First-principles data

| Crystal | Space group | System | Method | Formation energy per atom [eV atom⁻¹] |
|---|---|---|---|---|
| MnAlSi62 | R3m | - | r2SCANh | 0.0 |
| ThNiRhGa2 | P4/nmm | - | r²SCAN | -0.8 |
| Sr2CuH5 | Ama2 | - | r2SCAN+rVV10 | -0.5 |
| Ba2YReO6 | Fm-3m | - | r²SCAN | -2.9 |
| Ni2InRuO6 | R3 | - | r²SCAN | -1.3 |
| RbKBa3Hf2O5ClF5 | P4/nmm | - | r2SCAN+rVV10 | -3.6 |
| Nb2CSe2 | P3m1 | - | r2SCAN+rVV10 | -0.9 |
| Li4Ca3Si2N6 | C2/m | - | r²SCAN | -1.2 |
| Al | Pm | no spin | r²SCAN | 0.1 |
| A15 Mo3Ir | - | - | GGA-PBEsol | -0.1 |
| NbV2O6 | P21 | - | r²SCAN | -2.8 |
| SnSbTe3 | P21/m | - | r2SCAN+rVV10 | -0.2 |